Computed values

formula	symmetry	case	theory	remark	result
Mn$_{2}$NiReSi$_{4}$Y$_{2}$	I-4	-	SevenNet-l3i5 (machine-learned potential)	-	enthalpy of formation -0.7 eV/atom
LaNi2Zn5	-	(010) film, about 7 Å thick (on the ordered crystal's own axes), with Mg for the outermost Zn	r2SCAN	-	work function Φ 3.2 eV
Pd$_{2}$TiZn	I4/mmm	Zn-site Cd (Cd$_\text{Zn}$), 11.1% Cd	r2SCAN	-	length of lattice vector a 3.971 Å; lattice constant c 7.454 Å; average distance from the impurity site to the 12 nearest atoms 2.799 Å; change in cell volume per atom 1.100 %
AgAl$_{3}$Ti$_{2}$	P3m1	-	r2SCAN	-	length of lattice vector a 2.926 Å; lattice constant c 13.50 Å
H$_{2}$HfTe	R3m	-	sX-LDA	-	theoretical energy band gap 0.5 eV
Ga$_{2}$La$_{2}$Mg	P4/mbm	Ga-site Zn (Zn$_\text{Ga}$), 1 in 12	TM	-	electronic density of states near the Fermi level (within about 0.4 eV) 1.081 states/eV per atom
HfSeTe	P2/m	-	LDA	-	electronic density of states near the Fermi level (within about 0.4 eV) 0.188 states/eV per atom
AgGaSr$_{2}$	P2$_{1}$/m	-	SG4	-	electronic density of states near the Fermi level (within about 0.4 eV) 0.732 states/eV per atom
Ca$_{2}$Pd$_{3}$Sb	P6$_{3}$/mmc	Sb-site Sn (Sn$_\text{Sb}$), 1 in 6	HSE12s	-	electronic density of states near the Fermi level (within about 0.4 eV) 0.416 states/eV per atom
Cd$_{2}$O$_{6}$SbY	R3	neutral Y vacancy defect (Vac$_\text{Y}$), 40-atom cell, from the pure elements	HSE06	doubtful: it includes the strain energy of another functional's geometry	defect formation enthalpy ΔH$_{f}$ 15.1 eV
YTaN2O	Pmc21	(010) surface, 12.2 Å film	r2SCAN+D3(BJ)	doubtful: it includes the strain energy of another functional's geometry	γ$_{surf}$ 1.2 J m-2
LaPd2SbP	Cmme	Ag substituting for Pd (5-fold site), 1 in 12	WC	-	electronic density of states near the Fermi level (within about 0.4 eV) 0.404 states/eV per atom
AgGaV	P4/nmm	vanadium-site Cr (Cr$_\text{V}$), 1 in 8	r2SCAN	-	electronic density of states near the Fermi level (within about 0.4 eV) 0.450 states/eV per atom
IrLi$_{8}$O$_{6}$	R-3	Li-site Pb (Pb$_\text{Li}$) (4-fold site), 12.5% Pb	PBEsol	-	electronic density of states near the Fermi level (within about 0.4 eV) 0.010 states/eV per atom; total spin magnetic moment of the cell 0.000 μ_B; largest local magnetic moment (spin contribution) 0.000 μ_B
AgGeO$_{5}$Ta	C2/c	neutral Ag vacancy defect (Vac$_\text{Ag}$), 32-atom cell, from the pure elements	HSE06	doubtful: it includes the strain energy of another functional's geometry	defect formation enthalpy ΔH$_{f}$ 1.5 eV
In$_{2}$Ir$_{2}$Sr(100) surface	P4/nmm	4.5 Å film	HSE06	-	theoretical energy band gap 0.0 eV
CuGa$_{5}$Pd$_{6}$(001) surface	P2/m	12.3 Å film	HSE12s	-	work function Φ 4.7 eV
Al$_{2}$GaIn$_{3}$Sb$_{6}$	P2	In-site Hg (Hg$_\text{In}$) (site 1 of 2), 1 in 6	PBEsol	-	substitution energy E$_{sub}$ 0.6 eV
AcAt3	P63/m	-	PBEsol	-	enthalpy of formation -1.6 eV/atom
PPt$_{3}$Se$_{4}$Y$_{8}$	R-3m	neutral Y vacancy defect (Vac$_\text{Y}$) (next to 3 Pt and 3 Se), 32-atom cell, from the pure elements	r2SCAN	doubtful: it includes the strain energy of another functional's geometry	defect formation enthalpy ΔH$_{f}$ 2.3 eV
Cu$_{3}$MgZn$_{2}$(10-10) surface	P6$_{3}$/mmc	3.6 Å film	HSE06	doubtful	work function Φ 4.0 eV
Cd4SnSe5	C2/m	neutral Cd vacancy (site 1 of 2), 30-atom cell	r2SCAN	-	electronic density of states near the Fermi level (within about 0.4 eV) 0.181 states/eV per atom
Pb3O4	Pbam	Br substituting for O (3-fold site), 1 in 16	HSE06	doubtful: it relaxed to a cell whose proportions differ from the given one's by over 8%	substitution energy E$_{sub}$ 1.8 eV
Ge$_{3}$NTi$_{5}$	P6$_{3}$/mcm	neutral Ti vacancy defect (Vac$_\text{Ti}$) (8-fold site), 36-atom cell, from the pure elements	PBEsol	-	defect formation enthalpy ΔH$_{f}$ 2.4 eV